First-principles data

Q: What does TASK give for a Si vacancy near the interface of nitrided SiO₂ on the polar faces of 4H-SiC (Si-face 4H-SiC(0001)/nitrided SiO₂ interface 1, 3.2 Å on the 4H-SiC side) (remark: one site in one model; the defect moves or rebonds away from this site; a broken-symmetry spin state; the same calculation in HSE06 missed its lab check)?
A: The transition level above valence band of 4H-SiC (0/-2) is 1.37 eV.